First-principles data

Within rev-vdW-DF2, the reaction Ni(CH2CHCH2)Cp(g) + 4 SiH3Cl(g) → NiSi2(s) + CpH(g) + CH3CHCH2(g) + 2 SiCl2(g) + 5 H2(g) (remark: this method missed its lab check, putting depositions too far uphill) is found to have a ΔE_rxn (electronic) of 0.21 eV, a ΔrG at 200 °C, pi = 1 bar for every gas of -2.27 eV, a ΔrG at 300 °C, pi = 1 bar for every gas of -2.75 eV and a ΔrG at 400 °C, pi = 1 bar for every gas of -3.24 eV.
Within ωB97M(2)//PBE0-D3(BJ), the gas-phase reaction SbH2(NEtMe) → SbH2(NHMe) + C2H4 (remark: not checked against measurements) is found to have a reaction enthalpy ΔHr at T = 298 K of 79.4 kJ/mol.
Within rev-vdW-DF2//r²SCAN+rVV10, the reaction H* + H* → H2(g) (recombinative desorption) with one atom from each of two neighbouring top atoms that aren't dimerised (GeH-H and GeH-H) on H-covered Si(001)-2×1, with its top layer of Ge (2.36 nm² cell) (remark: r2SCAN+rVV10 missed its lab check on barriers; a lower path may exist) is found to have a forward activation energy of 1.93 eV and an activation energy of the reverse reaction starting from the adsorbed products of 2.09 eV.
The reaction O-H* + HfCl4 → O-HfCl3* + HCl at a full inhibitor layer of butylphosphonic acid (bound by BuPO3H2 + OH* → PC4H10O3* + H2O; 3.4 per nm²) on amorphous SiO2 with 4.1 OH per nm² (1.45 nm² cell, gas at 10 Pa) was studied in transition-state theory on optB88-vdW//r²SCAN+rVV10 (remark: not checked against measurements; an unconfirmed saddle; one patch of a glass that a learned potential made; the slab has a lower form; with estimated vibrations), where its log10(k/s⁻¹) from the adsorbed state at 250 °C equals -10.2.